Computed values

At the DFT-PBEsol level, CaPtCuGe2 in I-4m2, No. 119 shows an energy of formation of -0.6 eV/atom.
At the DFT-HSE06 level, ZrSH2 in R3m, No. 160 shows an energy of formation of -1.0 eV/atom.
According to DFT-HSE06, ordered In0.75Ga0.25Sb in P-43m, No. 215 (remark: doubtful: it includes the strain energy of another functional's geometry) has an energy of formation of -0.2 eV/atom.
At the DFT-PBEsol level, NaPd2H in Fd-3m, No. 227 shows an energy of formation of -0.1 eV/atom.
According to DFT-HSE06, W3Ru in Immm has an energy of formation of 0.2 eV/atom.
According to DFT-PBEsol, BaAgGa3 in I4mm, No. 107 has an energy of formation of -0.4 eV/atom.
At the DFT-PBEsol level, KTlCu2BrCl3 in P1 shows an energy of formation of -0.9 eV/atom.
At the DFT-PBEsol level, NbCu2 in I4/mmm shows an energy of formation of 0.1 eV/atom.
At the DFT-r2SCAN level, BeZnSi2Bi4 in I-4, No. 82 shows an energy of formation of 0.3 eV/atom.
At the WC level, TaSiP in P4/nmm, No. 129 shows an energy of formation of -0.7 eV/atom.
At the optB86b-vdW level, Mg2Pb2PAs3 in C2, No. 5 shows an energy of formation of -0.1 eV/atom.
At the SG4 level, TaRh in P4/mmm, No. 123 shows an energy of formation of -0.5 eV/atom.